Simulation summary

| Formula | Symmetry | Method | Resistivity times mean free path along worst axis [×10⁻¹⁶ Ω m²] |
|---|---|---|---|
| CaLa2Ir | R-3m | r²SCAN | 20.7 |
| Sc2CuAl | P4/mmm | r²SCAN | 14.2 |
| La2MgCo2 | Immm | r²SCAN | 42.8 |
| Na2Po5 | C2/m | r2SCAN+rVV10 | 71.0 |